{"formula": "CuIn2S4", "sg": "Fd-3m, #227", "xc": "DFT (r2SCAN)", "Re ε_r at 633 nm wavelength": 3.7, "absorptive part ε_2 of the complex permittivity for 633 nm light": 0.69}
{"formula": "Ca2BiF2", "sg": "I4/mmm, #139", "xc": "DFT (r2SCAN)", "Re ε_r at 633 nm wavelength": -1.3, "absorptive part ε_2 of the complex permittivity for 633 nm light": 0.33}
{"formula": "LaPt3Sb", "sg": "I4mm, #107", "xc": "DFT (r2SCAN)", "Re ε_r at 633 nm wavelength": 7.0, "absorptive part ε_2 of the complex permittivity for 633 nm light": 14}
{"formula": "stannite Cu2ZnGeTe4", "xc": "r2SCAN+rVV10", "Re ε_r at 633 nm wavelength": 9.3, "absorptive part ε_2 of the complex permittivity for 633 nm light": 4.1}
{"formula": "LaHfNi2Al4", "sg": "Amm2, #38", "xc": "DFT (r2SCAN)", "Re ε_r at 633 nm wavelength": -0.85, "absorptive part ε_2 of the complex permittivity for 633 nm light": 24}
{"formula": "Pt2IrS6", "sg": "C2/m, #12", "xc": "r2SCAN+rVV10", "Re ε_r at 633 nm wavelength": 12, "absorptive part ε_2 of the complex permittivity for 633 nm light": 8.5}
{"formula": "TiAuZn4", "sg": "P6/mmm, #191", "xc": "DFT (r2SCAN)", "Re ε_r at 633 nm wavelength": 1.2, "absorptive part ε_2 of the complex permittivity for 633 nm light": 13}
{"formula": "La2Rh4ZnSi3", "sg": "P-4m2, #115", "xc": "DFT (r2SCAN)", "Re ε_r at 633 nm wavelength": -1.3, "absorptive part ε_2 of the complex permittivity for 633 nm light": 16}